Computed values

DFT (PBEsol) gives Cd2SSe (R-3m, No. 166) (remark: doubtful) a lattice constant c of 19.10 Å.
DFT (PBEsol) predicts that Ge2STe (R3m) (+0.5% biaxial strain in the (10-10) plane) has a lattice constant c of 19.80 Å, a density of 5.613 g/cm³, a mean distance to the nearest neighbour of 2.683 Å, a shortest distance from Ge to its first shell of neighbours of 2.572 Å, a longest distance from Ge to its first shell of neighbours of 2.888 Å and a strain normal to the (10-10) plane of -0.346 %.
rev-vdW-DF2 gives TiMoSe4 (P-6m2) (remark: doubtful) a lattice constant c of 12.80 Å.
DFT-LDA predicts that TiTaNbC3 (P3m1, No. 156) ((10-10) plane strained biaxially by +1.5%) has a lattice constant c of 7.665 Å, a density of 9.285 g/cm³, a mean distance to the nearest neighbour of 2.177 Å, a shortest distance from Ti to its first shell of neighbours of 2.154 Å, a longest distance from Ti to its first shell of neighbours of 2.199 Å and a strain normal to the (10-10) plane of -0.909 %.
DFT (PBEsol) predicts that BaPbZr2O6 (I4mm, No. 107) (uniaxial [100] strain of +1%) has a lattice constant c of 8.400 Å, a density of 7.047 g/cm³, a mean distance to the nearest neighbour of 2.187 Å, a shortest distance from Ba to its first shell of neighbours of 2.870 Å, a longest distance from Ba to its first shell of neighbours of 3.069 Å and a mean transverse strain of -0.279 %.
r2SCAN meta-GGA predicts that Ru2Ni (P4/nmm) (+2% biaxial strain in the (100) plane) has a lattice constant c of 11.01 Å, a density of 11.11 g/cm³, a mean distance to the nearest neighbour of 2.577 Å, a shortest distance from Ni to its first shell of neighbours of 2.514 Å, a longest distance from Ni to its first shell of neighbours of 2.703 Å and a strain normal to the (100) plane of -1.141 %.
DFT (PBEsol) gives Ge3Si3N8 (P-6, No. 174) (uniaxial [1-100] strain of -1.5%) a lattice constant c of 3.012 Å, a density of 4.299 g/cm³, a mean distance to the nearest neighbour of 1.768 Å, a shortest distance from Ge to its first shell of neighbours of 1.827 Å, a longest distance from Ge to its first shell of neighbours of 1.865 Å and a mean transverse strain of 0.441 %.
DFT (PBE) predicts that PtAuIn2Ge2 (R-3m) (+1.6% uniaxial strain along [11-20]) has a lattice constant c of 23.74 Å, a density of 9.623 g/cm³, a mean distance to the nearest neighbour of 2.718 Å, a shortest distance from In to its first shell of neighbours of 2.754 Å, a longest distance from In to its first shell of neighbours of 3.525 Å and a mean transverse strain of -0.722 %.
DFT (PBEsol) gives CaC2-type BaO2 (uniaxial [100] strain of -1%) a lattice constant c of 6.761 Å, a density of 5.872 g/cm³, a mean distance to the nearest neighbour of 1.866 Å, a shortest distance from O to its first shell of neighbours of 1.478 Å, a longest distance from O to its first shell of neighbours of 1.478 Å and a mean transverse strain of 0.305 %. In the lab, unstrained BaO2 (tetragonal CaC2 type, I4/mmm) shows a = 3.815, c = 6.851 Å (298 K). In the lab, unstrained BaO2 (tetragonal, I4/mmm) shows a density of 5.43 g/cm³.
DFT (PBE) gives Mg6ZnO7 (R-3m, No. 166) ((11-20) plane strained biaxially by -0.5%) a lattice constant c of 51.37 Å, a density of 3.996 g/cm³, a mean distance to the nearest neighbour of 2.115 Å, a shortest distance from O to its first shell of neighbours of 2.101 Å, a longest distance from O to its first shell of neighbours of 2.161 Å and a strain normal to the (11-20) plane of 0.240 %.
rVV10 gives SnGeO4 (P-3m1) (+1% biaxial strain in the (0001) plane) (remark: doubtful) a lattice constant c of 8.917 Å.
DFT (PBEsol) gives MgTaNbO6 (P-421m) (-3% biaxial strain in the (100) plane) a lattice constant c of 8.890 Å, a density of 6.571 g/cm³, a mean distance to the nearest neighbour of 1.969 Å, a shortest distance from Mg to its first shell of neighbours of 2.057 Å, a longest distance from Mg to its first shell of neighbours of 2.079 Å and a strain normal to the (100) plane of 3.393 %.